compound  space group  case  method  remark  result
Ga vacancy near the interface of Si3N4 on polar Al0.25Ga0.75N  -  3.2 Å into the Al0.25Ga0.75N from interface 1, the metal face, (0001), of Al0.25Ga0.75N against Si3N4, at a site bonded to 4 N  HISS  one site in one model; the defect moves or rebonds away from this site; includes a wider rearrangement of the stack; a broken-symmetry spin state; the same calculation in HSE06 missed its lab check  effective correlation energy U_eff at charge state +2 -1.04 eV; effective correlation energy U_eff at charge state +1 0.92 eV
interstitial B at the coincidence interface of Si-terminated NiSi2(111) with Ta-terminated WC-type TaN(0001)  -  one solute atom per 0.88 nm², matched at 7:12 surface cells, rotated by 10.9°, TaN strained by -1% and -1%  r2SCAN  not checked against measurements; an idealized interface, with no sites tried inside the TaN; the fracture surfaces are metastable; the host has moments that may be an artifact; the conductor would break within itself first; a host atom has crossed to the other face  free-surface segregation energy from an interstitial site in bulk NiSi2 (negative if bound), solute on the TaN fracture surface -4.25 eV
monoclinic HfO2  P21/c  S on O's site next to Zr on Hf's site, charge -1, spin 1/2, on the O site with 3 Hf at a mean 2.08 Å, about C1 symmetry, nucleus: Hf with 7 O at 2.05 to 2.25 Å, 3.49 Å from the atom with the most spin  DD-PBE0 on HSE06 geometries  hardly checked against measurements for such a metal; the isotropic part lacks core polarization  Hf-177 isotropic HFCC 7.12 MHz; ¹⁷⁷Hf dipolar HFC A_dip (A∥ = A_iso + 2A_dip) -0.29 MHz
O vacancy with 2 La in place of 2 Hf beside it near the interface of amorphous HfO2 on monolayer MoS2  -  1.1 Å into the amorphous HfO2 from interface 1  HISS  one site in one model; shallow levels aren't counted; a nearby site is lower; a lower state of another sort isn't counted  most stable charge state for E_F at the valence band maximum of monolayer MoS2 2 e; equilibrium charge state (E_F at the 1L-MoS2 CBM) 0.00 e
HfO2 in the polar orthorhombic Pca2_1 structure with Al replacing 6.25% and Gd replacing 6.25% of the cations, charge-balanced by vacancies on 3.12% of the O sites  -  stress-free, one quasi-random Hf28Al2Gd2O62 cell, single domain, axis 1 the long one and 3 along the polarization as counted from fluorite  PBEsol  not checked against measurements; the polar phase is strongly distorted; uncertain, as one strain is very soft  piezoelectric coefficient d31 -40.9 pm/V; piezoelectric coefficient d32 -29.8 pm/V; piezoelectric coefficient d15 133.4 pm/V; piezoelectric coefficient d24 61.6 pm/V
amorphous InGaZnO_x (In/Ga/Zn molar ratio 10/1/1)  -  O atom (bonded to 4 In; 3.66 Å from the defect) at an O vacancy (charge +2; the missing O was bonded to 4 In; nearest metals In at 2.3 Å, In at 2.5 Å, In at 2.5 Å, In at 3.1 Å and In at 3.6 Å)  r2SCAN  such values missed their lab check; a learned potential made the glass  ¹⁷O quadrupole coupling constant (C_Q) -1.43 MHz; EFG asymmetry parameter η 0.38
gaseous GeHEt2  -  name: diethylhydridogermanium  binary-encounter-Bethe (BEB) theory on G0W0 levels//ωB97X-D3(BJ)  not checked against measurements  total electron-impact ionization cross section Q_ion(50 eV) 16.2 Å²; total electron-impact ionization cross section Q_ion(70 eV) 16.7 Å²; total electron-impact ionization cross section Q_ion(100 eV) 15.9 Å²; total electron-impact ionization cross section Q_ion(200 eV) 12.1 Å²; total electron-impact ionization cross section Q_ion(500 eV) 6.91 Å²; total electron-impact ionization cross section Q_ion(1000 eV) 4.14 Å²
interstitial hydrogen in amorphous indium silicon zinc oxide (In:Si:Zn = 3:1:2)  -  charge -1, as a hydroxyl whose O is bonded to In at 2.17 Å, In at 2.21 Å, In at 2.39 Å, with the next O 2.29 Å from H  r2SCAN  a learned potential made the glass; this method's wavenumbers just missed their lab check  O-H stretching vibration wavenumber without anharmonic correction 3437 cm⁻¹; bond length d(O-H) 0.979 Å; net atomic charge of H from Bader analysis 0.54 e
macedonite (lead titanium oxide)  -  Li_Ti defect  r2SCAN  -  number of unpaired electrons (q = -2) 1; number of unpaired electrons (q = -3) 0.0
cubic yttrium(III) oxide  -  V_Y–H_i pair, charge -1, spin 1/2, on the Y site with 6 O at a mean 2.28 Å, about C1 symmetry, nucleus: Y with 6 O at 2.19 to 2.31 Å, 2.29 Å from the atom with the most spin  DD-PBE0 on HSE06 geometries  this charge is never the stable one; the isotropic part lacks core polarization  isotropic HFCC of ⁸⁹Y 7.68 MHz; anisotropic ⁸⁹Y hyperfine parameter b (A∥ = a + 2b) 0.20 MHz
amorphous indium gallium oxide with an atomic In:Ga ratio of 1:2  -  O atom (bonded to 1 In and 3 Ga; 3.24 Å from the defect) at an O vacancy (charge 0; the missing O was bonded to 1 In and 2 Ga; nearest metals Ga at 1.2 Å, In at 2.2 Å, Ga at 2.6 Å, Ga at 2.8 Å and Ga at 3.5 Å)  r2SCAN  such values missed their lab check; a learned potential made the glass  ¹⁷O quadrupole coupling constant (C_Q) 2.13 MHz; EFG asymmetry parameter η 0.63
α-cristobalite SiO2(101) with 4.9 single silanols per nm²  -  band of the Si-O stretch of OH bonded to Si (mixed with the motion of the slab's own bonds; bend of OH bonded to Si; the higher in wavenumber of 2 such; 2 modes per cell) at the reacting site before the step O-MoCl4* + N2H4 → O-MoCl3(NHNH2)* + HCl (earlier: MoCl5 binds at O-H and loses Cl as HCl), 1.6 nm² cell  rev-vdW-DF2  such values missed their lab check in r2SCAN+rVV10  intensity-weighted harmonic frequency ΣI_iω_i/ΣI_i 947 cm⁻¹
hydroxylated rutile SnO2(110), with 4.7 terminal OH and 4.7 bridging OH per nm²  -  F atom (in C2F3O2; bonded to C; one of 3 alike) of the adsorbed product of the step OH* + CF3COOH → O2CCF3* + H2O, coverage 0.78 per nm²  PBEsol ΔSCF on r2SCAN+rVV10 geometries  its lab check passed, but had no case like this; the product may have lower forms  F 1s core ionization energy (relative to the vacuum level of the surface with no adsorbate, calibrated using one experimental peak) 692.92 eV
amorphous In-Ga-Zn oxide (In:Ga:Zn = 2:1:2)  -  O atom (neighbours Ga at 2.04 Å (which has 5 O), In at 2.21 Å (6 O), In at 2.27 Å (6 O), In at 2.29 Å (6 O)), defect-free, quenched sample 7, 1 eV broadening, energy scale calibrated to ZnO's measured peak  r2SCAN with a full core hole  such values missed their lab check; a learned potential made the glass  O K-edge absorption onset at a cross section of 0.25 Mb 531.54 eV; intensity-weighted mean energy of the O K-edge absorption (528–548 eV) 538.24 eV; 1st peak energy in O K-XANES (of 2 peaks) 533.8 eV; energy of the 2nd of 2 maxima in the oxygen K-edge X-ray absorption spectrum 538.5 eV
amorphous Si-O-C network in which 9% of the atoms are C and none are H (model stoichiometry Si42C10O64)  -  reaction Si-C + H2S → Si-SH + H-C of one molecule with one Si-C bond, lowest found in a search over such bonds  r2SCAN+rVV10  barely checked against measurements; the glass is a bond-switching model; probably about 0.2 eV too low, to judge by coupled cluster on molecules  transition-state energy relative to the gas-phase molecule and pristine glass 1.52 eV
aqueous conversion of [ZnI2(H2O)2] (tetrahedral, singlet) to [ZnI2(H2O)3] (trigonal bipyramidal, singlet)  -  balanced by liquid water  ωB97M-V/SMD//B3LYP-D4 with 12 explicit outer waters and a learned potential's vibrations  not checked against measurements; unsure by about 10 kJ/mol  ΔG°(25 °C) 2.0 kJ/mol